Calculations on a rhodium substitutional on hafnium (Rh_Hf) in monoclinic HfO2 (charge 0, spin 1/2, about C1 symmetry, nucleus: O with 3 Hf at 2.15 to 2.30 Å and 1 Rh at 2.17 Å, 2.17 Å from the atom with the most spin) with r2SCAN on HSE06 geometries yield a quadrupole coupling eQVzz/h of ¹⁷O of -3.63 MHz and a net spin on the atom (in its Voronoi cell) of 0.011 electrons.
With r2SCAN on HSE06 geometries, we obtain for a pair made of a fluorine substitutional on oxygen and a nitrogen substitutional on oxygen (F_O–N_O) in alpha-Al2O3 (R-3c) (charge -1, spin 1/2, about C1 symmetry, nucleus: O with 4 Al at 1.82 to 2.11 Å, 2.11 Å from the atom with the most spin) (remark: this charge is never the stable one) a quadrupole coupling eQVzz/h of ¹⁷O of 2.16 MHz and a net spin on the atom (in its Voronoi cell) of 0.046 electrons.